- AuCuSn2 in P-3m1: PET-OMAD-S (machine-learned potential) G_H 28.25 GPa, VRH-averaged elastic modulus E 76.31 GPa, C11 111.0 GPa, C12 72.60 GPa, C13 62.52 GPa, C33 151.8 GPa
- SnSi7C8 in F-43m: GGA-PBE hole effective mass (harmonic mean over directions) 0.650 m0
- Ge15Si in P3m1, neutral v_Ge defect (site 10 of 15), 48-atom supercell: HSE (remark: doubtful: the moment doesn't fit the electron count, so bands are partly filled on this k-mesh) calculated HOMO-LUMO gap 0.000 eV, total spin magnetic moment of the cell 1 μ_B, maximum local spin moment 0.134 μ_B
- wurtzite gallium mononitride in P63mc, Al_Ga defect, 1/18 substitution: HSE06@PBE calculated max. energy gap near E_F 3.342 eV, calculated HOMO-LUMO gap 3.342 eV; vs lab value: undoped GaN (wurtzite, P63mc): band gap = 3.4 eV (at Γ)
- PbSnO2 in P4mm, sheet, 2-layer stack: LDA calculated electronic band gap 1.21 eV
- TiNb3Co8 in P-4m2, neutral Co vacancy (site 1 of 2), 24-atom cell: GGA-PBEsol density of states within about 0.4 eV of the Fermi energy 1.459 states/eV per atom, electron spin polarization in an energy window around E_F -0.71 %
- AlScGaN3 in I4mm, (110) surface, 6.5 Å film: PW91 calculated minimum direct energy gap 1.493 eV
- GaAl4P3As2 in Imm2, (1 0 0) face, film thickness 7.9 Å: MS2 (remark: doubtful: it includes the strain energy of another functional's geometry) surface energy σ 0.93 J/m^2
- GaAlAs2 in Pmn21, (1 0 0) face, film thickness 8.1 Å: GGA-PBE electron affinity 3.80 eV
- KTlAg6Se4 in Cm: HSE03 (remark: doubtful: it includes the strain energy of another functional's geometry) enthalpy of mixing ΔH_mix from the C2/m end members KAg3Se2 and TlAg3Se2 -1.226 meV atom⁻¹
- bcc wolfram, (1 1 1) face, film thickness 3.6 Å: EAM (force field) surface energy σ 2.95 J/m^2; vs lab value: W (Im-3m): mean surface energy = 2.9 J/m² (crystal-vapour)
- SnSiGe2 in R3m: GGA-PBEsol a-axis length 4.121 angstrom, cell length c 20.26 angstrom
- Sn2S3Se in Cm: SevenNet-l3i5+D3(BJ) (machine-learned potential) volume 23.6 Å^3/atom
- Sb4SeTe5 in C2/m, sheet, 1 layer thick: r2SCAN+D3(BJ) cleavage energy 0.33 J/m^2
- MgZn5Te6 in P1, neutral v_Te defect (site 4 of 6), 24-atom supercell: revTPSS calculated max. energy gap near E_F 1.549 eV, calculated HOMO-LUMO gap 1.549 eV
- GaAlSbBi in R3m: GGA-PBE volume 31.7 Å^3/atom